1. La3MoO6 (R-3, no. 148): r2SCAN+U (remark: not an altermagnet) transport spin polarization for the optimal current direction 0.00 %, largest altermagnetic band splitting 0.00 eV, average altermagnetic (AM) splitting of opposite-spin bands 0.000 eV
2. AlOsO4 (P-421m, no. 113): DFT (r2SCAN) (remark: not an altermagnet) transport spin polarization for the optimal current direction 0.00 %, largest altermagnetic band splitting 0.00 eV, average altermagnetic (AM) splitting of opposite-spin bands 0.000 eV
3. InCrO3 (R3c, no. 161): DFT (r2SCAN) (remark: not an altermagnet) transport spin polarization for the optimal current direction 0.00 %, largest altermagnetic band splitting 0.00 eV, average altermagnetic (AM) splitting of opposite-spin bands 0.000 eV
4. Fe2GeAs (P-6m2): DFT (r2SCAN) (remark: not an altermagnet) transport spin polarization for the optimal current direction 0.00 %, largest altermagnetic band splitting 0.00 eV, average altermagnetic (AM) splitting of opposite-spin bands 0.000 eV